First-principles data

compound  symmetry  system  theory  result
Pd21Ir3Y8  Fm-3m  -  r²SCAN  modulus of elasticity in shear 62 GPa; modulus of elasticity in tension 162 GPa
Sc2RuGa  Fm-3m  (311) surface  r²SCAN  surface energy γ 1.7 J m-2
TiNiCu2  Pmmn  (010) surface, no spin  r²SCAN  WF 4.7 eV
Sc2Ca9O12  P-3m1  -  HSE06  heat of formation -3.1 eV/atom
CsSeH  P21/m  -  HSE06  theoretical min. direct gap 3.66 eV; theoretical band gap with SOC 3.53 eV; ρ 3.34 g/cm3; formation energy with respect to competing phases -80 meV per atom
Sn2Pd (101) surface  Cmce  -  r²SCAN  WF 4.4 eV
Zr2N2Po  P21/m  -  r2SCAN+rVV10  mean atomic volume 19 Å³ per atom
CdPt (111) surface  Pmma  -  r²SCAN  WF 4.6 eV